At the r²SCAN+rVV10 level, an isolated slab with 12 metal-atom layers built from bulk ferroelectric Pca21 ZrO₂ in the (011) orientation ([001] polar axis, 1×2 in-plane supercell, 1 extra O²⁻ on the positive surface and 1 missing from the negative surface per 76 Å²) (remark: not checked against measurements) shows an average bond distance in metal layer 1 counting from the positively polarised surface of 2.082 Å, an average bond distance in metal layer 2 counting from the positively polarised surface of 2.159 Å, an average bond distance in metal layer 3 counting from the positively polarised surface of 2.162 Å, an average bond distance in metal layer 4 counting from the positively polarised surface of 2.153 Å, an average bond distance in metal layer 5 counting from the positively polarised surface of 2.149 Å and an average bond distance in metal layer 6 counting from the positively polarised surface of 2.148 Å.

At the r²SCAN+rVV10 level, a free-standing (111) film of 4 cation layers cut from rhombohedral (R3) HfO2 (indexed on a 5.1 × 5.1 × 5.1 Å cell, bare, faces named by its polarization as cut) (remark: not checked against measurements; the film left that phase as it relaxed, and what it became depends on the search) shows an average bond distance in metal layer 1 counting from the positively polarised surface of 2.107 Å, an average bond distance in metal layer 2 counting from the positively polarised surface of 2.115 Å, an average bond distance in metal layer 3 counting from the positively polarised surface of 2.117 Å and an average bond distance in metal layer 4 counting from the positively polarised surface of 2.101 Å.

At the r²SCAN+rVV10 level, a free-standing (100) film of 6 cation layers cut from non-polar orthorhombic (Pbcn) Hf0.5Zr0.5O2 (indexed on a 4.9 × 5.7 × 5.2 Å cell, Hf and Zr in alternate planes, bare) (remark: not checked against measurements) shows a mean nearest-neighbor cation–anion distance in cation layer 1 from the surface (two-face average) of 2.018 Å, a mean nearest-neighbor cation–anion distance in cation layer 2 from the surface (two-face average) of 2.090 Å and a mean nearest-neighbor cation–anion distance in cation layer 3 from the surface (two-face average) of 2.089 Å.